orthorhombic ScBeB₄ (Cmmm) was studied in r²SCAN, where its theoretical density equals 3.17 g/cm3, its signed distance to the hull of all other phases (positive above) equals -11 meV/atom, its E_coh per atom equals 5.96 eV atom⁻¹ and its DOS at the Fermi level equals 0.12 per eV per atom.